First-principles data

1. CrSbO4 (I41md): Boltzmann equation in r²SCAN (remark: without scattering by spins) anisotropy factor κ_lat(max)/κ_lat(min) at T = 300 K from the BTE with the r2SCAN meta-GGA 1.27, lattice thermal conductivity along the least conductive direction at 300 K (BTE, r2SCAN) 35.36 W/m·K, directionally averaged lattice contribution to the thermal conductivity at 300 K (DFT, r2SCAN) 38.58 W/m·K
2. rhombohedral Mn3WO6 (R-3, no. 148): Boltzmann equation in r²SCAN (remark: without scattering by spins) anisotropy factor κ_lat(max)/κ_lat(min) at T = 300 K from the BTE with the r2SCAN meta-GGA 1.24, lattice thermal conductivity along the least conductive direction at 300 K (BTE, r2SCAN) 1.62 W/m·K, directionally averaged lattice contribution to the thermal conductivity at 300 K (DFT, r2SCAN) 1.88 W/m·K
3. tetragonal Ca4GdSe5 (I4/mmm, no. 139): Boltzmann equation in r²SCAN (remark: without scattering by electrons or spins; metallic, and in good metals electrons carry most of the heat; the lattice part leaves out scattering by electrons, so may be too high) anisotropy factor κ_lat(max)/κ_lat(min) at T = 300 K from the BTE with the r2SCAN meta-GGA 1.96, lattice thermal conductivity along the least conductive direction at 300 K (BTE, r2SCAN) 7.05 W/m·K, average κ_L at 300 K (BTE, r2SCAN) 11.54 W/m·K
4. tetragonal Mg3MnTe4 (P-4m2, no. 115): Boltzmann equation in r²SCAN (remark: without scattering by spins) anisotropy factor κ_lat(max)/κ_lat(min) at T = 300 K from the BTE with the r2SCAN meta-GGA 1.03, lattice thermal conductivity along the least conductive direction at 300 K (BTE, r2SCAN) 11.86 W/m·K, average κ_L at 300 K (BTE, r2SCAN) 12.09 W/m·K, mean phonon thermal conductivity κ_ph at 300 K and 50 nm grain size calculated with the r2SCAN functional 3.7 W/m·K